DFT results

Crystal, Theory, Remark, "Segregation energy, E_seg, with respect to the most stable bulk site in Cu (negative for attraction) [eV]"
In diffusion along the Σ5 (310)[001] symmetric tilt grain boundary in fcc Cu, RPBE, the same calculation in r2SCAN missed its lab check, -0.89